optB88-vdW//rev-vdW-DF2 run on loss of one Cl atom from adsorbed MoO₂Cl₂ to the surface, forming MoO₂Cl* and Cl*, on Si-terminated Mo₅Si₃(110) (remark: the same calculation in rev-vdW-DF2 missed its lab check; the barrier may be too low, as DFT didn't follow the whole path; it probably has a faster way to split) finished: activation barrier from the adsorbed reactant = 0.46 eV, energy of the transition state relative to the gas-phase reactant = -2.11 eV
rev-vdW-DF2 run on Ir(EtCp)(chd) adsorbed on Ir(211), chd: 1,3-cyclohexadiene (remark: this method missed its lab check) finished: adsorption energy (negative if bound) = -4.97 eV, formation energy (against Ir(s), CH4(g) and H2(g)) = 9.22 eV
r2SCAN+rVV10//rev-vdW-DF2 run on (201) platinum silicide surface (No. 62), outer planes as cut: Pt/Si/Si/Pt at depths of 0.0/0.3/0.6/0.9 Å, axes: 5.7 × 3.6 × 6.0 Å (remark: not checked against measurements) finished: work function = 5.02 eV; vs observed: PtSi (Pnma): work function = 4.97 eV
DFT-r2SCAN run on wurtzite Al₀.₆₇Sc₀.₃₃N doped with 8.33% La on the cation sites, cell and ions relaxed to zero stress, single Al₂₈Sc₁₆La₄N₄₈ SQS cell (remark: the same calculation in r2SCAN+rVV10 missed its lab check) finished: electromechanical coupling kt² = 15.9 %
ωB97M-V//ωB97X-D3(BJ) run on gas-phase dissociation GeH3Me⁺ (in loosely held pieces) → GeH2Me⁺ + H (remark: not checked against measurements) finished: dissociation energy at 0 K = 1.18 eV
DFT-r2SCAN run on a-In–Ga–Zn–O with cation ratio In:Ga:Zn = 2:3:1, O vacancy (charge +1; the missing O was bonded to 1 In and 2 Ga; nearest metals Ga at 1.7 Å, In at 2.1 Å, Ga at 2.6 Å, Ga at 2.6 Å and Ga at 3.4 Å) (remark: not checked against measurements; a learned potential made the glass; this form is never the stable one in HSE06) finished: standard deviation of the whole ESR pattern from In, Ga and H hyperfine splittings = 108.1 mT, standard deviation of the whole ESR pattern from In, Ga and H hyperfine splittings (without the nucleus that adds most) = 35.3 mT, participation ratio of the spin (as a share of a cell of about 170 atoms) = 0.031
ωB97M-V//PBE0-D3(BJ) run on gas-phase reaction Si(OtBu)4 + HF → SiF(OtBu)3 + tBuOH (remark: not checked against measurements; the barrier from the reactants' complex may be much higher) finished: activation enthalpy at 298 K (one step, from separated reactants) = 74.2 kJ/mol, Gibbs energy of activation at 298 K and 1 bar (one step, from separated reactants) = 118 kJ/mol, Gibbs energy of activation at 500 K and 1 bar (one step, from separated reactants) = 148 kJ/mol, Gibbs energy of activation at 700 K and 1 bar (one step, from separated reactants) = 178 kJ/mol
B3LYP-D4/C-PCM with no outer waters run on [Hf(C₂O₄)₂(H₂O)₄] (solvent: water), square antiprismatic, singlet, ligand bound by 4 carboxyl O; ligand, in any protonation state: oxalate finished: O-H bond length of the most positive H = 0.972 Å, zero-point energy = 401.2 kJ/mol, coordination number of Hf = 8
LAK with a full core hole on r2SCAN geometries run on amorphous InGaZnO4 (cooled at 270 K/ps), O atom (neighbours Zn at 1.92 Å (which has 4 O), Ga at 1.99 Å (5 O), In at 2.05 Å (4 O), Zn at 2.14 Å (5 O); 1.76 Å from the defect) at an O vacancy (charge +2; the missing O was bonded to 2 In and 2 Zn; nearest metals Zn at 1.6 Å, Zn at 1.9 Å, In at 2.5 Å, In at 2.6 Å and Ga at 3.0 Å), 1 eV broadening, energy scale calibrated to ZnO's measured peak (remark: not checked against measurements; a learned potential made the glass; includes a lasting rearrangement of the glass) finished: peak cross-section of the O K-edge absorption (1st of 4 peaks) = 0.96 Mb, peak cross-section of the O K-edge absorption (2nd of 4 peaks) = 0.74 Mb, peak cross-section of the O K-edge absorption (3rd of 4 peaks) = 0.61 Mb, peak cross-section of the O K-edge absorption (4th of 4 peaks) = 0.37 Mb
rev-vdW-DF2//r2SCAN+rVV10 run on hydroxylated monoclinic HfO2(-111), with 2.3 terminal OH and 2.3 bridging OH per nm², after adsorbing 3.1 HCl per nm², 1.31 nm² cell (remark: a rebuilt layer, which a real surface needn't reach) finished: shift of the vacuum level from the unmodified surface (against the potential deep in the slab) = 0.51 eV
rev-vdW-DF2 run on adsorbed cyclo[CH(SiI)CHCHCHCH] on the Si-terminated tetragonal MoSi₂(112) surface finished: net Bader charge on the adsorbate = -1.17 e, work function change on adsorption (one adsorbate per 1.24 nm²) = -0.39 eV, highest harmonic wavenumber of the adsorbate = 3105 cm-1
B2GP-PLYP-D3(BJ)//ωB97X-D3(BJ) run on gas-phase dissociation SiCl3(NMe2) → SiCl3 + NMe2 (remark: not checked against measurements) finished: bond dissociation energy at 0 K = 4.16 eV
ωB97M-V//ωB97X-D3(BJ) run on gaseous GaH3, name: gallium trihydride finished: vertical ionization energy = 11.28 eV
ωB97M-V//ωB97X-D3(BJ) run on gaseous Fe(CO)3(N2), name: tricarbonyl(dinitrogen)iron finished: ground-state spin multiplicity = 3
DFT-HSE06 run on ditungsten nitride (No. 141), after r2SCAN structural relaxation (remark: the lattice has imaginary phonons at 295 K in one or more functionals) finished: mean Fermi velocity = 6.44 ×10⁵ m/s
r2SCAN-D4//ωB97X-D3(BJ) run on dissociative ionization of gaseous RuO by electron impact to give Ru + O⁺ + 2 e⁻ (remark: not checked against measurements; an atom's spin-orbit lowering may be too small) finished: thermochemical threshold energy at 0 K = 18.93 eV
PBEsol + Landauer transport run on fcc Rh(111)/F (12.4 atoms/nm²)/fcc Rh(111) interface, order bottom → top, close-packed rows parallel, leads in twin relation (remark: the same calculation in r2SCAN missed its lab check on sharp joins of pure metals; an idealized interface) finished: specific resistance = 0.924 fΩ m², mean electron reflection probability = 66.7 %, Landauer conductance per area = 0.7216 ×10¹⁵ S/m²
rev-vdW-DF2 run on subsurface interstitial N under the Si-terminated C54-TiSi2(111) surface, axes a < b < c, the most weakly bound atom of an adsorbed layer of 4.4 N atoms/nm² (3 per cell), with the others left on the surface, most stable site 2.15 to 4.3 Å deep (remark: the clean surface is partly reconstructed) finished: height of N above the clean surface's top atoms = -3.27 Å, distance from N to the nearest Si = 1.82 Å, distance from N to the nearest Ti = 1.97 Å, distance from N to the nearest other N of the layer = 3.96 Å, Bader charge of N = -2.13 e
r2SCAN+rVV10 run on otherwise clean AlN(101̄0) surface, reaction NH2* → NH* + H* (decomposition of an adsorbed fragment; the group's H moves to a surface N atom that is three or more bonds from its site, and its N atom bonds to a surface Al atom that is two bonds from its site) at two bonded surface atoms (Al-NH2 and N-H), A = 1.23 nm² per surface cell (remark: not checked against measurements; the initial surface has a lower form) finished: reaction energy = 0.49 eV
transition-state theory on optB88-vdW//r2SCAN+rVV10 run on bare Ru(0001), reaction Hf(NEtMe)4 → C12H31HfN4* + H* (by C-H scission; Hf(NEtMe)4 = tetrakis(ethylmethylamido)hafnium) at a full inhibitor layer of butanethiol (bound by BuSH → C4H9S* + ½ H2; 5.7 per nm²), less one molecule per cell,, 1.57 nm² cell, gas at 10 Pa (remark: not checked against measurements; assumes that the H is carried off; with estimated vibrations) finished: log10 of the net rate per site in s⁻¹, ignoring competing reactions (150 °C) = -18.3, log10 of the net rate per site in s⁻¹, ignoring competing reactions (250 °C) = -16.1, log10 of the net rate per site in s⁻¹, ignoring competing reactions (350 °C) = -14.6
r2SCAN+rVV10 run on TiO₂:Mg (rutile, 1 Mg_Ti + 1 V_O in 8 f.u.), (110) epilayer commensurately strained on MoO₂, most stable atomic arrangement identified, sp. gr. P1 (remark: not checked against measurements; for one orientation of the dopants) finished: share of O in the valence band edge = 0.94, share of Ti in the valence band edge = 0.06, share of Ti in the conduction band edge = 0.91, share of O in the conduction band edge = 0.09
DD-r2SCAN run on ordered Hf₀.₅Zr₀.₅O₂ (No. 7), substitutional Al impurity at the Zr site paired with a substitutional N impurity at the O site, atomically ordered alloy, global-minimum geometry for each charge state q (remark: not checked against measurements) finished: transition level above valence band (+3/+1) = 2.31 eV, pressure coefficient of the transition level's height above the valence band (+3/+1) = -1 meV/GPa, pressure coefficient of the transition level's depth below the conduction band (+3/+1) = 14 meV/GPa
DFT-PBEsol run on tantalum metal (No. 229), substitutional Nb impurity (remark: this method missed its lab check) finished: isotropic principal value of the elastic dipole (positive if it expands the crystal) = -0.2 eV
PBEsol on HSE06 geometries run on bixbyite indium sesquioxide (No. 206), substitutional Cu impurity at the In site, charge +1, spin 3/2, on the In site with 6 O at a mean 2.18 Å, about C1 symmetry, nucleus: Cu with 6 O at 1.99 to 2.08 Å, part of the defect and with the most spin (remark: the ground state is unsure; not a gapped ground state in this method) finished: net spin on the atom (in its Voronoi cell) = 0.888 electrons